DFT results

Within PBEsol ΔSCF on r2SCAN+rVV10 geometries, a surface Zr atom (bonded to 6 O, and to O of the adsorbate; 1.6 Å below the adsorbate-free surface's top heavy atom) beside intact adsorbed butanal on hydroxyl-covered monoclinic ZrO$_{2}$($\bar{1}$11) with a bridging OH density of 4.5 × 10¹⁴ cm⁻² (coverage 0.75 per nm²) (remark: its lab check passed, but had no case like this; a bond of the surface opens; less sure for a transition metal in a compound) is found to have a Zr 3d5/2 chemical shift referenced to the substrate's own Zr 3d5/2 line of -0.07 eV.